Q: What does r2SCAN give for the (221) surface plane of Al1 W3 in Pm-3n?
A: The surface energy σ is 3.4 J/m2.

Q: What does r2SCAN give for the (11-22) surface of Ga2Al4O9 in P-3c1?
A: The surface energy σ is 1.9 J/m2.

Q: What does r2SCAN+rVV10 give for Ge2 K1 La1 S6 Se2 Sr2 in P-1 (non-spin-polarized)?
A: The cell volume per atom is 26 Å³/atom.

Task: estimate the r2SCAN result for Li10Sr5Ge4SiO20 in I-4.
Answer: net magnetization 0.0 Bohr magnetons per atom

Task: estimate the r2SCAN result for a neutral vacant iron site in Co2 Fe1 Pt3 in Cmmm (iron-rich environment).
Answer: ΔEf 1.8 eV

Q: What does r2SCAN give for Nb4VGe3 in I4/mcm?
A: The ρ_calc is 8.22 g/cc, the cohesive energy is 5.78 eV/atom and the Fermi-level density of states is 0.468 per eV per atom.

Q: What does vdW-DF3-opt2 give for O3 Sb1 Tl1 in R-3?
A: The net magnetization is 0.0 Bohr magnetons per atom.

Q: What does r2SCAN+U give for clinopyroxene CaCoSi2O6?
A: The formation energy is -2.9 eV/atom.

Q: What does r2SCAN give for F1 Ni2 O11 Re2 Ru1 Ta1 in Amm2?
A: The cell volume per atom is 11 Å³/atom.

Q: What does an optimally tuned hybrid with spin-orbit coupling give for H2 I1 Sc1 in P-3m1?
A: The theoretical band gap is 1.2 eV.

Q: What does G0W0 with spin-orbit coupling give for Sr3LaSbTe2Se in R3m?
A: The theoretical band gap is 1.4 eV.

Task: estimate the the study of adsorption in HSE06+D4 (starting from r2SCAN's structures) result for the (010) surface plane of B3 Hf1 Sn1 Ta1 in Cmcm.
Answer: HSE06-D4 adsorption energy of CO -0.10 eV

Q: What does r2SCAN+rVV10 give for In19Se18 in P-6m2?
A: The ρ_calc is 5.05 g/cc, the energy above the convex hull of competing phases is 52 meV per atom, the cohesive energy is 3.26 eV/atom and the Fermi-level density of states is 0.18 per eV per atom.

Q: What does r2SCANh give for Fe4 O9 Sb2 in Pbam?
A: The maximum local moment m_max is 3.94 Bohr magnetons, the volume magnetization μ0M is 0.00 T and the min(E_non-FM) − EFM is -204 meV per magnetic atom.

Task: estimate the r2SCAN result for Cr1 Ga1 O5 Si1 in Pnnm.
Answer: formation energy -2.5 eV/atom

Q: What does r2SCAN give for Cu1 Sb2 in Pnnm?
A: The bulk modulus is 75 GPa.